Formula, Space group, System, Theory, Theoretical band gap [eV], experiment
HfPtS4, "P2/m, no. 10", uniaxial strain ε = +0.8% along [001], HSE06@PBE, 1.3, -
VCl2, C2/m, -, PBE+D3(BJ), 1.3, -
WMoO6, "P4cc, no. 103", "(110) biaxial strain, ε_∥ = +2%, ε_⊥ = 0", DFT (PBEsol), 0.5, -
cubic Na2MoO4, -, +2% equibiaxial strain in (001), HSE06@PBE, 6.3, "unstrained Na2MoO4 (Fd-3m): optical gap 4.57 eV (absorption edge from [F(R)hv]^2 plot, UV-Vis diffuse reflectance)"
Fe4Co3Pd, "Im-3m, no. 229", uniaxial strain ε = +3% along [111], DFT (PBE), 0.0, -
Mg4Hf2SnSiN8, "P1, no. 1", -, DFT (PBEsol), 2.3, -
In4Se3S, "P3m1, no. 156", -, PBE+D3, 0.4, -
La3YO6, "Cm, no. 8", -, DFT (r2SCAN), 4.3, -
Na2CO3, "C2/m, no. 12", -, DFT (LDA), 3.6, -
TaSi4C5, "P3m1, no. 156", -0.75% equibiaxial strain in (0001), GFN1-xTB (tight binding), 0.0, -
LiBSe2, "Cm, no. 8", under an applied pressure of 5 GPa, PBE+D3, 0.0, -
FeCo3PtNi3, "P4mm, no. 99", -, DFT (PBE), 0.0, -
CuCo3, "R-3m, no. 166", -, AM05, 0.0, -
Rb2AuAlF6, "Fm-3m, no. 225", -, GW (G₀W₀@PBEsol), 4.4, -
Li2La2Ti3O10, "I4/mmm, no. 139", +0.75% equibiaxial strain in (110), DFT (PBEsol), 2.1, unstrained Li2La2Ti3O10 (I4/mmm): band gap 3.64 eV (powder)
hexagonal Ge2Sb2Te5, P-3m1, "+2% uniaxial strain along [1-100], other dimensions held", PBE0@PBE, 1.0, "unstrained Ge2Sb2Te5 (hexagonal, P-3m1): optical gap 0.5 eV"